CoPtNi₂Si₄ (Amm2, #38), Amm2 chemical order, 60% hetero-pairs by HISS → density of states within about 0.4 eV of the Fermi level 0.195 states/eV per atom
VFe₅S₈ (Pm, #6), 5 GPa by LAK → density of states within about 0.4 eV of the Fermi level 0.549 states/eV per atom
Pd₃TaTeSe₇ (Pm, #6), uniaxially strained by +2.4% along [001], zero transverse strain by r2SCAN+SOC → density of states within about 0.4 eV of the Fermi level 0.366 states/eV per atom
NbCoNiAl (F4̄3m, #216) by DFT-PBEsol → density of states within about 0.4 eV of the Fermi level 0.949 states/eV per atom, spin polarisation near the Fermi level -11.74 %